We ran DFT-PBEsol on the (10-10) face of Y3RhAl3Sn2 in P-62m, no. 189 (slab thickness = 18.6 Å) and found that its surface energy γ is 1.16 J/m².

We ran DFT-r2SCAN on a (10-10) film of Au5Al (about 13 Å thick ({11-20} on the underlying hexagonal axes), with Cu for the outermost Au) and found that its density of electronic states g(E) within roughly 0.2 eV on either side of the Fermi level is 0.337 states/eV per atom.

When Cd4SnGe3As8 in I-4m2, no. 119 is calculated with DFT-r2SCAN, the calculated energy band gap is 0.00 eV.

When body-centered cubic sodium is calculated with WC, the density of electronic states g(E) within roughly 0.2 eV on either side of the Fermi level is 0.468 states/eV per atom and the mean Fermi speed is 10.59 10⁵ m/s.

We ran DFT (LDA) on Sr on the W site in hexagonal tungsten disilicide in P6222, no. 180 (1/9 substitution) (remark: doubtful: it includes the strain energy of another functional's geometry) and found that its substitutional energy is 4.12 eV.

We ran AM05 on a neutral Sr vacancy in SrZn2Al6 in P4/mmm, no. 123 (36-atom supercell) and found that its density of electronic states g(E) within roughly 0.4 eV on either side of the Fermi level is 0.423 states/eV per atom.

When Mg2CdHgTe2Se2 in P1 is calculated with DFT-PBEsol, the volume per atom is 30.4 Å3/atom.

When the (11-20) face of Ba2MgSn6 in P-3m1, no. 164 (slab thickness = 10.4 Å) is calculated with r2SCAN+D3(BJ)-ATM, the surface energy γ is 0.63 J/m².

When Hf on the Sc site (site 2 of 2) in MgSc4Ag5 in P4/mmm, no. 123 (1/16 substitution) is calculated with BEEF-vdW (remark: doubtful: it includes the strain energy of another functional's geometry), the substitutional energy is 0.87 eV.

When Y6AsBi2Sb3 in C2, no. 5 is calculated with DFT-PBEsol, the calculated energy band gap is 0.00 eV.

When SrZn2GaGe in Fmm2, no. 42 is calculated with DFT (LDA), the calculated energy band gap is 0.00 eV.

We ran DFT-PBEsol on Sr9LaPd4In2 in P1 (close pair) and found that its density of electronic states g(E) within roughly 0.4 eV on either side of the Fermi level is 0.651 states/eV per atom.

We ran DFT-r2SCAN on the (11-20) surface of NaLiO2 in P63/mmc (8.2 Å film) and found that its CBM depth below vacuum is 1.73 eV.

When the (001) face of alpha-NaHg (slab thickness = 5.1 Å) is calculated with r2SCAN+D4, the density of electronic states g(E) within roughly 0.2 eV on either side of the Fermi level is 0.404 states/eV per atom.

When the (010) face of Ge2Sb2SeTe4 in Cm, no. 8 (slab thickness = 8.9 Å) is calculated with DFT-r2SCAN, the valence band maximum below the vacuum level is 4.83 eV.

When the (001) face of potassium dithiomolybdate in C2/c, no. 15 (slab thickness = 8.2 Å) is calculated with DFT-PBEsol, the CBM depth below vacuum is 3.45 eV.